First-principles data

Crystal	Space group	Case	Functional	Remark	Substitution energy E<sub>sub</sub> [eV]
InMo<sub>3</sub>Te<sub>3</sub>	P6<sub>3</sub>/m, #176	lead substitutional on indium (Pb<sub>In</sub>), substituted fraction x = 1/4	r²SCAN+rVV10	doubtful: it includes the strain energy of another functional's geometry	0.50
AlCdInO<sub>4</sub>	R3m, #160	germanium substitutional on aluminum (Ge<sub>Al</sub>), substituted fraction x = 1/4	PBE	-	3.99